Calculated properties

Crystal	System	Theory	Remark	Base-10 logarithm of the per-site net rate in s⁻¹ at 150 °C, assuming no competing reactions	Base-10 logarithm of the per-site net rate in s⁻¹ at 250 °C, assuming no competing reactions	Base-10 logarithm of the per-site net rate in s⁻¹ at 350 °C, assuming no competing reactions	Base-10 logarithm of the per-site net rate in s⁻¹ at 450 °C, assuming no competing reactions
methylated amorphous SiO2 (a model of SiOCH), with 2.8 Si-CH3 and 1.4 OH per nm², carrying the product of O-H* + Ru(C6H6)(chd) → O-Ru(C6H6)(chd·H)*	reaction Ru(C6H6)(chd·H)* + H2 → Ru(chd·H)(H2)* + C6H6 (with further changes of bonds), 1.45 nm² cell, gas at 10 Pa	transition-state theory on ωB97M-V//r2SCAN+rVV10	not checked against measurements; a lower path may exist; one patch of a glass that a learned potential made; other bonds change too; the slab may have a lower form	-9.3	-6.6	-4.9	-3.6
amorphous Si3N4 with 4.3 NH2 and 4.3 NH per nm²	reaction N-H* + SiH(NMe2)3 → N-SiH(NMe2)2* + HNMe2 (SiH(NMe2)3 = tris(dimethylamino)silane), 1.16 nm² cell, gas at 10 Pa	transition-state theory on r2SCAN+rVV10	this method missed its lab check on sticking probabilities; its edge-sharing tetrahedra may be unusually reactive; one patch of a glass that a learned potential made; the adsorbed and transition states count from slightly different forms of the surface; the slab has a lower form	-8.4	-7.3	-6.5	-6.0